Computed values

ScAgGa (space group P6₃/mmc, no. 194) / PBEsol / D(E) averaged from about 0.2 eV below to about 0.2 eV above EF 0.717 states/eV per atom / G_VRH 48.69 GPa / E_Hill 124.6 GPa / C11 196.6 GPa / C12 73.95 GPa / C13 62.68 GPa
Hf2Pt2InSb (space group I-42d) / PBE0 / theoretical E_gap 1.8 eV
Zr₃Nb₂CN₄ (space group Cm, no. 8), W-for-Nb substitution (next to 3 C and 3 N), 1/6 substitution / r2SCAN / D(E) averaged from about 0.4 eV below to about 0.4 eV above EF 0.319 states/eV per atom
MgAu₄Zn₂Al (space group R-3m, no. 166) / PET-OMat-S (machine-learned potential) / V/N 17 Å3/atom
Nb3Ge2 (space group P4/mbm), neutral Ge-on-Nb antisite (6-fold site), 30-atom cell / PBEsol / D(E) averaged from about 0.4 eV below to about 0.4 eV above EF 0.526 states/eV per atom
Ba4Zn2In (space group R-3m), (0001) surface, 9.3 Å film / r2SCAN / specific surface energy 0.3 J/m2
Au₄In (space group I4/m, no. 87) / PET-OMat-S (machine-learned potential) / G_VRH 14.65 GPa / E_Hill 42.08 GPa / C11 125.8 GPa / C12 95.33 GPa / C13 106.3 GPa / C33 131.6 GPa
ZrVPt₆ (space group P4/mmm, no. 123), neutral Pt-on-Zr antisite, 32 atoms per supercell / r2SCAN / average outward displacement of the defect's nearest neighbors 0.016 Å / largest displacement magnitude among host-lattice atoms 0.025 Å
RbHgF₂Br(110) surface (space group P2₁/m, no. 11), 11.7 Å thin film / HSE06 / theoretical E_gap 3.9 eV
RbNdS₂(11-20) surface (space group R-3m, no. 166), 4.1 Å thin film / HSEsol / ionization potential (IP) 5.4 eV
Ba₂Pd₄AuSn₃ (space group P-4m2, no. 115) / PBEsol / formation energy from the elements -0.7 eV per atom
Sn₃Ge₂Si₇ (space group P3m1, no. 156), Ga-for-Sn substitution (site 3 of 3), 1/9 substitution / PBEsol (remark: doubtful) / energy of substitution -0.2 eV
BaAgCuSb₂ (space group P4/nmm, no. 129) / PBEsol / theoretical E_gap 0.0 eV
ZnTa₂N₄ (space group Fd-3m, no. 227) / mBEEF / harmonic average of the effective mass of holes over crystal directions 0.315 mₑ
MgZrRh (space group Pnma, no. 62), Ir-for-Rh substitution, 1/8 substitution / HISS / D(E) averaged from about 0.4 eV below to about 0.4 eV above EF 0.464 states/eV per atom
Zn₂Mo₃O₈ (space group P6₃mc, no. 186), As-for-O substitution (next to 2 Mo and 1 Zn), 1/16 substitution / PBEsol (remark: doubtful: the reference from which the result counts may be unsound) / energy of substitution 5.4 eV